formula  symmetry  system  functional  remark  surface formation energy [J/m²]
tetragonal Zr₂AuGe₂(1 0 0) surface  P4/mbm, no. 127  6.8 Å thick layer  PET-OMat-S (machine-learned potential)  -  1.4
W2Mo  I4/mmm  (110) surface, 11.1 Å film  EAM (force field)  -  2.4
HfNbCSn  P63mc  (11-20) surface, 8.1 Å film  DFT (LDA)  doubtful: it includes the strain energy of another functional's geometry  2.4
BaCoSi2  Pmmn  (100) surface, 9.7 Å film  SevenNet-0 (machine-learned potential)  -  0.7
rhombohedral LaHfAs₂(10-10) surface  R-3m, no. 166  9.2 Å thick layer  DFT-r2SCAN  -  1.5
hexagonal CdSnS₂(10-10) surface  P6₃mc, no. 186  14.1 Å thick layer  DFT-PBEsol  doubtful: the cells may differ in a second way, such as a distortion that only some of them made, so their differences needn't come from the stated change  0.1
cubic MgIr₂In(1 1 0) surface  Fm-3m, no. 225  6.7 Å thick layer  DFT-HSE06  doubtful: it includes the strain energy of another functional's geometry  1.9
tetragonal YPtAg₂(1 0 0) surface  I4/mmm, no. 139  8.0 Å thick layer  DFT-r2SCAN  -  1.5